## Mo1 Nb2 W2 in C2/m, under biaxial strain of -3% in the (001) plane, other dimensions fixed
DFT (LDA) results
mean NN distance: 2.630 Å
d_min(Mo–first shell): 2.643 Å
largest Mo–ligand distance in the first coordination shell: 2.751 Å